Relaxed structures from a DFT study of SiCl3 adsorbed on Si-terminated NbSi2(10-12) precovered with 3.9 Si per nm²

They can include metastable forms and reference structures, such as a clean host or a free molecule. Learned potentials proposed many of the starting structures, and made any amorphous part.

A slab (Cl3Nb27Si67), relaxed in rev-vdW-DF2 with the first 45 atoms held:
97
Lattice="14.3393 0 0 -4.658 10.7008 0 0 0 25" pbc="T T F"
Si 10.837 1.617 6
Si 6.56 2.243 6.037
Si -0.275 5.184 6
Si 9.787 5.81 6.037
Si 2.952 8.751 6
Si -1.325 9.377 6.037
Si 13.782 0.504 6.487
Si 2.67 4.071 6.487
Si 5.897 7.638 6.487
Nb 8.364 0.541 6.881
Si 4.105 1.081 6.863
Nb 11.592 4.108 6.881
Si 7.332 4.648 6.863
Nb 0.479 7.674 6.881
Si 10.559 8.215 6.863
Nb 0.284 2.986 7.313
Nb 3.511 6.553 7.313
Nb 6.738 10.12 7.313
Nb 1.702 0.082 7.744
Nb 4.929 3.648 7.744
Nb 8.156 7.215 7.744
Si 9.119 3.031 7.763
Si -1.993 6.598 7.763
Si 1.234 10.165 7.763
Si 12.238 1.901 8.138
Si 1.126 5.468 8.138
Si 4.353 9.035 8.138
Si 6.803 2.023 8.588
Si 2.526 2.649 8.626
Si 10.03 5.59 8.588
Si 5.753 6.216 8.626
Si -1.082 9.157 8.588
Si 8.981 9.783 8.626
Si 9.748 0.911 9.076
Si -1.364 4.478 9.076
Si 1.863 8.045 9.076
Nb 4.331 0.947 9.47
Si 0.071 1.487 9.451
Nb 7.558 4.514 9.47
Si 3.298 5.054 9.451
Nb 10.785 8.081 9.47
Si 6.525 8.621 9.451
Nb 10.589 3.393 9.901
Nb -0.523 6.96 9.901
Nb 2.704 10.526 9.901
Nb 11.991 0.481 10.33
Nb 0.881 4.034 10.341
Nb 4.122 7.615 10.329
Si 5.093 3.458 10.355
Si 8.319 7.031 10.366
Si -2.791 10.605 10.388
Si 8.234 2.289 10.714
Si 11.473 5.841 10.718
Si 0.364 9.402 10.708
Si 6.039 6.004 11.133
Si 2.769 2.41 11.187
Si 12.823 3.049 11.243
Si 1.718 6.6 11.166
Si 9.242 9.589 11.167
Si 4.942 10.155 11.166
Si 5.787 1.346 11.513
Si 9.007 4.91 11.501
Si -2.08 8.485 11.479
Nb 0.27 1.363 12.041
Si 10.367 1.894 12.066
Nb 3.561 4.955 12.058
Si -0.693 5.462 12.125
Nb 6.729 8.473 12.057
Si 2.516 9.056 12.102
Nb 3.449 0.218 12.524
Nb 6.63 3.772 12.474
Nb 9.888 7.358 12.468
Nb 7.963 0.839 12.894
Nb 11.119 4.417 12.904
Nb 0.041 7.982 12.89
Si 12.129 0.282 13.007
Si 1.221 4.022 12.998
Si 4.216 7.496 13.024
Si 3.633 2.793 13.449
Si 6.063 6.048 13.561
Si 1.932 6.398 13.606
Si 9.471 9.73 13.627
Si 5.053 9.796 13.61
Si 12.671 2.497 13.73
Si 9.028 2.995 13.828
Si 8.595 5.308 13.772
Si -2.47 8.844 13.76
Si 5.627 1.685 13.878
Si -2.082 6.527 13.876
Si 1.149 10.062 13.864
Si 7.935 7.635 14.213
Si 1.559 0.568 14.287
Si 0.461 2.63 14.729
Si 7.886 8.187 16.474
Cl 7.224 10.119 16.791
Cl 9.768 8 17.298
Cl 6.604 6.931 17.493

A slab (Cl3Nb27Si67), relaxed in rev-vdW-DF2 with the first 45 atoms held:
97
Lattice="14.3393 0 0 -4.658 10.7008 0 0 0 25" pbc="T T F"
Si 10.837 1.617 6
Si 6.56 2.243 6.037
Si -0.275 5.184 6
Si 9.787 5.81 6.037
Si 2.952 8.751 6
Si -1.325 9.377 6.037
Si 13.782 0.504 6.487
Si 2.67 4.071 6.487
Si 5.897 7.638 6.487
Nb 8.364 0.541 6.881
Si 4.105 1.081 6.863
Nb 11.592 4.108 6.881
Si 7.332 4.648 6.863
Nb 0.479 7.674 6.881
Si 10.559 8.215 6.863
Nb 0.284 2.986 7.313
Nb 3.511 6.553 7.313
Nb 6.738 10.12 7.313
Nb 1.702 0.082 7.744
Nb 4.929 3.648 7.744
Nb 8.156 7.215 7.744
Si 9.119 3.031 7.763
Si -1.993 6.598 7.763
Si 1.234 10.165 7.763
Si 12.238 1.901 8.138
Si 1.126 5.468 8.138
Si 4.353 9.035 8.138
Si 6.803 2.023 8.588
Si 2.526 2.649 8.626
Si 10.03 5.59 8.588
Si 5.753 6.216 8.626
Si -1.082 9.157 8.588
Si 8.981 9.783 8.626
Si 9.748 0.911 9.076
Si -1.364 4.478 9.076
Si 1.863 8.045 9.076
Nb 4.331 0.947 9.47
Si 0.071 1.487 9.451
Nb 7.558 4.514 9.47
Si 3.298 5.054 9.451
Nb 10.785 8.081 9.47
Si 6.525 8.621 9.451
Nb 10.589 3.393 9.901
Nb -0.523 6.96 9.901
Nb 2.704 10.526 9.901
Nb 11.996 0.485 10.325
Si 5.085 3.434 10.335
Nb 0.88 4.049 10.342
Nb 4.12 7.622 10.32
Si 8.322 7.03 10.358
Si -2.81 10.594 10.361
Si 8.226 2.276 10.71
Si 11.471 5.848 10.726
Si 0.362 9.412 10.703
Si 6.033 6.015 11.125
Si 2.724 2.418 11.206
Si 12.829 3.063 11.236
Si 1.72 6.602 11.161
Si 9.237 9.591 11.184
Si 4.955 10.144 11.159
Si 9.006 4.905 11.505
Si -2.082 8.466 11.478
Si 5.722 1.318 11.645
Nb 0.261 1.367 12.033
Si 10.373 1.913 12.078
Nb 3.579 4.964 12.059
Nb 6.755 8.467 12.063
Si -0.659 5.457 12.161
Si 2.524 9.063 12.158
Nb 3.379 0.201 12.451
Nb 6.601 3.767 12.475
Nb 9.873 7.354 12.456
Nb 7.969 0.876 12.886
Nb 11.123 4.429 12.901
Nb 0.042 8.034 12.904
Si 12.118 0.295 13.008
Si 1.285 3.998 13.006
Si 4.271 7.519 12.989
Si 4.228 2.68 13.215
Si 6.134 6.106 13.552
Si 1.98 6.487 13.594
Si 5.11 9.875 13.609
Si 1.033 10.432 13.629
Si 12.689 2.521 13.714
Si -2.543 8.859 13.744
Si 9.363 9.667 13.71
Si 8.971 3.055 13.795
Si 8.592 5.392 13.794
Si -2.081 6.555 13.859
Si 1.502 0.538 14.249
Si 6.187 2.017 14.498
Si 7.925 7.691 14.46
Si 0.469 2.625 14.724
Si 6.071 2.632 16.746
Cl 4.393 3.815 16.985
Cl 7.709 3.76 17.312
Cl 5.922 1.02 18.017

A slab (Cl3Nb27Si67), relaxed in rev-vdW-DF2 with the first 45 atoms held:
97
Lattice="14.3393 0 0 -4.658 10.7008 0 0 0 25" pbc="T T F"
Si 10.837 1.617 6
Si 6.56 2.243 6.037
Si -0.275 5.184 6
Si 9.787 5.81 6.037
Si 2.952 8.751 6
Si -1.325 9.377 6.037
Si 13.782 0.504 6.487
Si 2.67 4.071 6.487
Si 5.897 7.638 6.487
Nb 8.364 0.541 6.881
Si 4.105 1.081 6.863
Nb 11.592 4.108 6.881
Si 7.332 4.648 6.863
Nb 0.479 7.674 6.881
Si 10.559 8.215 6.863
Nb 0.284 2.986 7.313
Nb 3.511 6.553 7.313
Nb 6.738 10.12 7.313
Nb 1.702 0.082 7.744
Nb 4.929 3.648 7.744
Nb 8.156 7.215 7.744
Si 9.119 3.031 7.763
Si -1.993 6.598 7.763
Si 1.234 10.165 7.763
Si 12.238 1.901 8.138
Si 1.126 5.468 8.138
Si 4.353 9.035 8.138
Si 6.803 2.023 8.588
Si 2.526 2.649 8.626
Si 10.03 5.59 8.588
Si 5.753 6.216 8.626
Si -1.082 9.157 8.588
Si 8.981 9.783 8.626
Si 9.748 0.911 9.076
Si -1.364 4.478 9.076
Si 1.863 8.045 9.076
Nb 4.331 0.947 9.47
Si 0.071 1.487 9.451
Nb 7.558 4.514 9.47
Si 3.298 5.054 9.451
Nb 10.785 8.081 9.47
Si 6.525 8.621 9.451
Nb 10.589 3.393 9.901
Nb -0.523 6.96 9.901
Nb 2.704 10.526 9.901
Nb 11.991 0.481 10.33
Nb 0.881 4.034 10.341
Nb 4.122 7.615 10.329
Si 5.093 3.458 10.355
Si 8.319 7.031 10.366
Si -2.791 10.605 10.388
Si 8.233 2.289 10.714
Si 11.474 5.841 10.718
Si 0.364 9.402 10.708
Si 6.04 6.005 11.133
Si 2.769 2.41 11.187
Si 12.823 3.049 11.243
Si 1.718 6.6 11.166
Si 9.242 9.589 11.166
Si 4.942 10.155 11.166
Si 5.787 1.346 11.514
Si 9.008 4.911 11.5
Si -2.08 8.485 11.479
Nb 0.27 1.363 12.041
Si 10.367 1.894 12.066
Nb 3.561 4.955 12.058
Si -0.692 5.462 12.125
Nb 6.729 8.473 12.058
Si 2.517 9.056 12.102
Nb 3.449 0.218 12.524
Nb 6.63 3.772 12.474
Nb 9.889 7.358 12.467
Nb 7.963 0.839 12.894
Nb 11.119 4.417 12.903
Nb 0.041 7.982 12.89
Si 12.129 0.282 13.008
Si 1.222 4.022 12.998
Si 4.216 7.495 13.024
Si 3.634 2.793 13.449
Si 6.064 6.048 13.561
Si 1.932 6.398 13.606
Si 9.471 9.73 13.627
Si 5.053 9.796 13.61
Si 12.671 2.497 13.73
Si 9.029 2.994 13.83
Si 8.596 5.306 13.771
Si -2.471 8.844 13.76
Si 5.628 1.685 13.878
Si -2.082 6.527 13.876
Si 1.149 10.063 13.864
Si 7.937 7.633 14.214
Si 1.559 0.568 14.286
Si 0.462 2.63 14.73
Si 7.912 8.17 16.478
Cl 7.232 10.093 16.812
Cl 9.809 8.001 17.273
Cl 6.664 6.893 17.511

A slab (Cl3Nb27Si67), relaxed in rev-vdW-DF2 with the first 45 atoms held:
97
Lattice="14.3393 0 0 -4.658 10.7008 0 0 0 25" pbc="T T F"
Si 10.837 1.617 6
Si 6.56 2.243 6.037
Si -0.275 5.184 6
Si 9.787 5.81 6.037
Si 2.952 8.751 6
Si -1.325 9.377 6.037
Si 13.782 0.504 6.487
Si 2.67 4.071 6.487
Si 5.897 7.638 6.487
Nb 8.364 0.541 6.881
Si 4.105 1.081 6.863
Nb 11.592 4.108 6.881
Si 7.332 4.648 6.863
Nb 0.479 7.674 6.881
Si 10.559 8.215 6.863
Nb 0.284 2.986 7.313
Nb 3.511 6.553 7.313
Nb 6.738 10.12 7.313
Nb 1.702 0.082 7.744
Nb 4.929 3.648 7.744
Nb 8.156 7.215 7.744
Si 9.119 3.031 7.763
Si -1.993 6.598 7.763
Si 1.234 10.165 7.763
Si 12.238 1.901 8.138
Si 1.126 5.468 8.138
Si 4.353 9.035 8.138
Si 6.803 2.023 8.588
Si 2.526 2.649 8.626
Si 10.03 5.59 8.588
Si 5.753 6.216 8.626
Si -1.082 9.157 8.588
Si 8.981 9.783 8.626
Si 9.748 0.911 9.076
Si -1.364 4.478 9.076
Si 1.863 8.045 9.076
Nb 4.331 0.947 9.47
Si 0.071 1.487 9.451
Nb 7.558 4.514 9.47
Si 3.298 5.054 9.451
Nb 10.785 8.081 9.47
Si 6.525 8.621 9.451
Nb 10.589 3.393 9.901
Nb -0.523 6.96 9.901
Nb 2.704 10.526 9.901
Nb 11.996 0.485 10.325
Si 5.085 3.434 10.335
Nb 0.88 4.049 10.342
Nb 4.12 7.622 10.32
Si 8.322 7.03 10.358
Si -2.81 10.594 10.361
Si 8.226 2.276 10.71
Si 11.471 5.848 10.726
Si 0.362 9.412 10.703
Si 6.033 6.016 11.125
Si 2.724 2.418 11.206
Si 12.829 3.063 11.237
Si 1.72 6.602 11.161
Si 9.237 9.591 11.184
Si 4.955 10.144 11.159
Si 9.006 4.905 11.505
Si -2.082 8.466 11.478
Si 5.722 1.318 11.645
Nb 0.261 1.367 12.033
Si 10.373 1.913 12.078
Nb 3.579 4.964 12.059
Nb 6.755 8.467 12.064
Si -0.659 5.457 12.161
Si 2.524 9.063 12.158
Nb 3.379 0.201 12.451
Nb 6.601 3.767 12.475
Nb 9.873 7.354 12.456
Nb 7.968 0.876 12.886
Nb 11.123 4.429 12.901
Nb 0.042 8.034 12.904
Si 12.118 0.295 13.008
Si 1.285 3.998 13.006
Si 4.271 7.519 12.989
Si 4.228 2.681 13.215
Si 6.134 6.106 13.552
Si 1.98 6.487 13.594
Si 5.11 9.875 13.609
Si 1.033 10.432 13.629
Si 12.689 2.521 13.714
Si -2.543 8.859 13.744
Si 9.363 9.667 13.71
Si 8.971 3.056 13.794
Si 8.592 5.393 13.794
Si -2.081 6.555 13.859
Si 1.502 0.538 14.249
Si 6.187 2.018 14.498
Si 7.925 7.691 14.46
Si 0.469 2.625 14.724
Si 6.074 2.641 16.745
Cl 4.408 3.842 16.976
Cl 7.723 3.753 17.31
Cl 5.906 1.034 18.02

A slab (Cl3Nb27Si67), relaxed in rev-vdW-DF2 with the first 45 atoms held:
97
Lattice="14.3393 0 0 -4.658 10.7008 0 0 0 25" pbc="T T F"
Si 10.837 1.617 6
Si 6.56 2.243 6.037
Si -0.275 5.184 6
Si 9.787 5.81 6.037
Si 2.952 8.751 6
Si -1.325 9.377 6.037
Si 13.782 0.504 6.487
Si 2.67 4.071 6.487
Si 5.897 7.638 6.487
Nb 8.364 0.541 6.881
Si 4.105 1.081 6.863
Nb 11.592 4.108 6.881
Si 7.332 4.648 6.863
Nb 0.479 7.674 6.881
Si 10.559 8.215 6.863
Nb 0.284 2.986 7.313
Nb 3.511 6.553 7.313
Nb 6.738 10.12 7.313
Nb 1.702 0.082 7.744
Nb 4.929 3.648 7.744
Nb 8.156 7.215 7.744
Si 9.119 3.031 7.763
Si -1.993 6.598 7.763
Si 1.234 10.165 7.763
Si 12.238 1.901 8.138
Si 1.126 5.468 8.138
Si 4.353 9.035 8.138
Si 6.803 2.023 8.588
Si 2.526 2.649 8.626
Si 10.03 5.59 8.588
Si 5.753 6.216 8.626
Si -1.082 9.157 8.588
Si 8.981 9.783 8.626
Si 9.748 0.911 9.076
Si -1.364 4.478 9.076
Si 1.863 8.045 9.076
Nb 4.331 0.947 9.47
Si 0.071 1.487 9.451
Nb 7.558 4.514 9.47
Si 3.298 5.054 9.451
Nb 10.785 8.081 9.47
Si 6.525 8.621 9.451
Nb 10.589 3.393 9.901
Nb -0.523 6.96 9.901
Nb 2.704 10.526 9.901
Nb 11.995 0.488 10.326
Si 5.09 3.43 10.345
Nb 0.882 4.046 10.338
Nb 4.124 7.628 10.321
Si 8.319 7.03 10.359
Si -2.805 10.594 10.363
Si 8.219 2.28 10.712
Si 11.475 5.854 10.729
Si 0.358 9.418 10.702
Si 6.031 6.015 11.125
Si 1.726 6.592 11.118
Si 2.728 2.426 11.212
Si 12.826 3.065 11.237
Si 9.245 9.597 11.174
Si 4.954 10.154 11.167
Si 9.012 4.907 11.499
Si -2.079 8.46 11.506
Si 5.719 1.33 11.657
Nb 0.26 1.373 12.027
Si 10.364 1.917 12.075
Nb 3.581 4.957 12.067
Nb 6.767 8.474 12.066
Si -0.647 5.447 12.176
Si 2.529 9.07 12.159
Nb 3.389 0.215 12.453
Nb 6.597 3.765 12.496
Nb 9.869 7.358 12.465
Nb 7.963 0.88 12.885
Nb 11.129 4.427 12.893
Nb 0.08 8.058 12.946
Si 12.112 0.304 13.009
Si 1.274 3.992 13
Si 4.3 7.549 12.986
Si 4.217 2.684 13.218
Si 6.142 6.128 13.545
Si 2.04 6.506 13.516
Si 5.114 9.891 13.618
Si 1.036 10.438 13.603
Si 12.687 2.523 13.723
Si 9.361 9.687 13.687
Si 8.976 3.049 13.818
Si 8.58 5.375 13.776
Si -2.125 6.584 13.792
Si -2.533 8.891 13.785
Si 1.49 0.555 14.236
Si 7.94 7.676 14.449
Si 6.145 1.998 14.627
Si 0.465 2.631 14.735
Si 0.419 8.01 15.573
Cl -0.065 6.13 16.434
Cl 2.345 8.39 16.353
Cl -0.787 9.323 16.709

A slab (Nb27Si66), relaxed in rev-vdW-DF2 with the first 45 atoms held:
93
Lattice="14.3393 0 0 -4.658 10.7008 0 0 0 25" pbc="T T F"
Si 10.837 1.617 6
Si 6.56 2.243 6.037
Si -0.275 5.184 6
Si 9.787 5.81 6.037
Si 2.952 8.751 6
Si -1.325 9.377 6.037
Si 13.782 0.504 6.487
Si 2.67 4.071 6.487
Si 5.897 7.638 6.487
Nb 8.364 0.541 6.881
Si 4.105 1.081 6.863
Nb 11.592 4.108 6.881
Si 7.332 4.648 6.863
Nb 0.479 7.674 6.881
Si 10.559 8.215 6.863
Nb 0.284 2.986 7.313
Nb 3.511 6.553 7.313
Nb 6.738 10.12 7.313
Nb 1.702 0.082 7.744
Nb 4.929 3.648 7.744
Nb 8.156 7.215 7.744
Si 9.119 3.031 7.763
Si -1.993 6.598 7.763
Si 1.234 10.165 7.763
Si 12.238 1.901 8.138
Si 1.126 5.468 8.138
Si 4.353 9.035 8.138
Si 6.803 2.023 8.588
Si 2.526 2.649 8.626
Si 10.03 5.59 8.588
Si 5.753 6.216 8.626
Si -1.082 9.157 8.588
Si 8.981 9.783 8.626
Si 9.748 0.911 9.076
Si -1.364 4.478 9.076
Si 1.863 8.045 9.076
Nb 4.331 0.947 9.47
Si 0.071 1.487 9.451
Nb 7.558 4.514 9.47
Si 3.298 5.054 9.451
Nb 10.785 8.081 9.47
Si 6.525 8.621 9.451
Nb 10.589 3.393 9.901
Nb -0.523 6.96 9.901
Nb 2.704 10.526 9.901
Nb 11.996 0.484 10.326
Si 5.087 3.423 10.345
Nb 0.88 4.047 10.342
Nb 4.12 7.623 10.319
Si 8.323 7.031 10.359
Si -2.804 10.597 10.366
Si 8.217 2.283 10.715
Si 11.475 5.848 10.729
Si 0.361 9.411 10.698
Si 6.03 6.014 11.116
Si 2.727 2.419 11.208
Si 12.828 3.062 11.238
Si 1.722 6.601 11.157
Si 9.241 9.591 11.176
Si 4.949 10.151 11.166
Si 9.014 4.91 11.499
Si -2.083 8.468 11.481
Si 5.712 1.318 11.673
Nb 0.26 1.366 12.033
Si 10.37 1.912 12.076
Nb 3.581 4.966 12.064
Nb 6.757 8.47 12.06
Si 2.521 9.06 12.149
Si -0.659 5.459 12.157
Nb 3.393 0.203 12.467
Nb 6.596 3.772 12.486
Nb 9.876 7.355 12.463
Nb 7.965 0.873 12.886
Nb 11.126 4.425 12.899
Nb 0.045 8.035 12.896
Si 12.115 0.292 13.009
Si 1.287 3.997 13
Si 4.269 7.529 12.988
Si 4.197 2.696 13.214
Si 6.145 6.136 13.53
Si 1.982 6.49 13.588
Si 5.11 9.873 13.613
Si 1.051 10.399 13.62
Si 12.682 2.512 13.717
Si 9.366 9.674 13.693
Si 8.965 3.058 13.793
Si 8.585 5.39 13.779
Si -2.534 8.851 13.754
Si -2.08 6.549 13.862
Si 1.491 0.535 14.25
Si 7.931 7.692 14.46
Si 6.153 2.011 14.574
Si 0.467 2.625 14.72
